Calculated properties

Calculations on O-site S (SO) in alpha-alumina (orientationally averaged, 1×10²⁰ cm⁻³ defects in the +4 charge state, S displaced on relaxation into an interstitial–vacancy-like pair, without phonon–carrier scattering) with r2SCAN + T-matrix and Boltzmann transport (remark: this method missed its lab check on dopants that give free carriers; the defect's scattering is probably a little low) yield a LTC at 300 K with the defect modelled solely by changes in interatomic force constants of 24.9 W m⁻¹ K⁻¹. Calculations on a N–Ti defect pair (NO–TiHf) in ordered Hf$_{0.5}$Zr$_{0.5}$O$_{2}$ (Pc, #7) (polar orthorhombic phase, Hf and Zr in alternate (001) planes, charge +3, on the O site with 2 Hf at 2.04 to 2.13 Å and 1 Zr at 2.17 Å, atom: O with 1 N at 1.45 Å, 1 Ti at 1.99 Å, 1 Zr at 2.42 Å and 1 Hf at 2.77 Å, 1.5 Å from the defect) with HSE06 ΔSCF on r2SCAN geometries (remark: such values missed their lab check) yield an O 1s core-level shift relative to the same site in the perfect crystal of 2.94 eV and an O 1s BE shift referenced to the mean over O sites in the pristine host of 2.70 eV. With r²SCAN, we obtain for a Sn–Li defect pair (Sn$_{Ge}$–Li$_{i}$) in diamond-cubic germanium (Fd$\bar{3}$m, #227) (at the measured lattice, charge +1, C2v symmetry, atom: the defect's Li, with 9 Ge and 1 Sn as neighbours) an ω$_{E}$ (stiffest axis, all other atoms clamped) of 359 cm⁻¹, an Einstein wavenumber along the intermediate principal axis (all other atoms fixed) of 351 cm⁻¹ and an Einstein wavenumber along the softest principal axis (all other atoms fixed) of 336 cm⁻¹. Calculations on AlH(CH$_{2}$CHCH$_{2}$)* → AlH* + CH$_{2}$CHCH$_{2}$* on Al-terminated NiAl(100) with optB88-vdW//rev-vdW-DF2 (remark: the same calculation in rev-vdW-DF2 missed its lab check; no saddle, as the path falls straight to the products) yield a maximum energy along the proposed reaction path, relative to the adsorbed reactant of 0.09 eV.